DFT results

TiSnSe₄, ultrathin sheet | PBEsol | WF: 5.76 eV
gamma-nickel orthosilicate, +2.4% biaxial strain in the (111) plane, other dimensions held | rigid-ion Morse (force field) | E_strain: 15.13 meV/atom | half-trace of the in-plane stress tensor (compression negative): 10.01 GPa